Simulation summary

- S on Si's site with added H near the interface of pseudomorphic Si0.75Ge0.25 on Si(001), in the Si₀.₇₅Ge₀.₂₅, 3.3 Å away from interface 1: r2SCAN (remark: one site in one model; this method missed its lab check) Si-H bond length (charge state +1) 1.467 Å, harmonic Si-H stretch wavenumber (charge state +1) 2287 cm-1, anharmonic Si-H stretch wavenumber (charge state +1) 2205 cm-1, harmonic Si-D stretch wavenumber (charge state +1) 1645 cm-1, anharmonic Si-D stretch wavenumber (charge state +1) 1603 cm-1
- SiO2 on Si(001) (model 2), Si dangling bond (backed by three Si, a centre of the Pb family) with added H near the interface, 1.1 Å into the Si from interface 1: r2SCAN (remark: one site in one model; this method missed its lab check) Si-H bond length (charge state 0) 1.485 Å, harmonic Si-H stretch wavenumber (charge state 0) 2211 cm-1, anharmonic Si-H stretch wavenumber (charge state 0) 2145 cm-1, harmonic Si-D stretch wavenumber (charge state 0) 1591 cm-1, anharmonic Si-D stretch wavenumber (charge state 0) 1556 cm-1
- Si vacancy with added 2 H near the interface of HfO2/SiO2 on Si(001), 3.0 Å deep in Si, interface 1, top SiO₂/Si(001) interface: r2SCAN (remark: one site in one model; this method missed its lab check) Si-H bond length (charge state 0) 1.479 Å, harmonic Si-H stretch wavenumber (charge state 0) 2220 cm-1, anharmonic Si-H stretch wavenumber (charge state 0) 2137 cm-1, harmonic Si-D stretch wavenumber (charge state 0) 1597 cm-1, anharmonic Si-D stretch wavenumber (charge state 0) 1555 cm-1